Calculated properties

| Formula | Symmetry | System | Method | Remark | Result |
|---|---|---|---|---|---|
| GaSbTeO<sub>6</sub> | #149 | - | r2SCAN meta-GGA | - | directionally averaged hole effective mass (harmonic mean) 0.785 m0 |
| ordered KNaS<sub>0.5</sub>Te<sub>0.5</sub> | #99 | - | r2SCAN meta-GGA | - | calculated energy band gap 2.55 eV |
| Mg<sub>2</sub>Mn<sub>5</sub>Se<sub>2</sub>Te<sub>5</sub> | #160 | - | r2SCAN meta-GGA | not the ground state | calculated energy band gap 0.69 eV |
| In4Se3S | Cm | - | BEEF-vdW | - | directionally averaged hole effective mass (harmonic mean) 0.290 m0 |
| RuAl2 | Fddd | -2% biaxial strain in the (001) plane | PET-MAD-S 1.6 (machine-learned potential) | - | lowest optical phonon frequency at Γ (imaginary shown as negative) 132.7 cm-1 |
| Cu<sub>2</sub>ZrAs<sub>2</sub> | #164 | - | HSE12 | - | average DOS within approximately ±0.2 eV of the Fermi level 0.092 states/eV per atom |
| AuMnO<sub>2</sub> | #12 | - | PBEsol+DMFT | not the ground state | largest long-lived d-shell local moment in the paramagnetic state 3.915 μB; max. instantaneous d moment 3.989 μB |
| SrTiSi<sub>2</sub>O<sub>7</sub> | #63 | - | r2SCAN meta-GGA | - | ΔE<sub>f</sub> -3.22 eV atom⁻¹ |
| Ba3NP | P63/mmc | - | r2SCAN+SOC | - | directionally averaged hole effective mass (harmonic mean) 0.317 m0 |
| InGa<sub>5</sub>Te<sub>3</sub>Se<sub>3</sub> | #8 | +1% uniaxial deformation along [010] | PET-OMAD-S+D3(BJ) (machine-learned potential) | without LO-TO splitting | ω<sub>max</sub>(Γ) 287 cm-1 |
| W<sub>2</sub>N | #194 | biaxial ε<sub>∥</sub> = +4.5%, (10-10) plane | r2SCAN+SOC | - | mean atomic volume 12.7 Å3/atom |
| ordered BeZn<sub>1.5</sub>Cd<sub>0.5</sub>SeTe<sub>2</sub> | #5 | - | DFT (PBEsol) | - | average electron effective mass 0.13 m0 |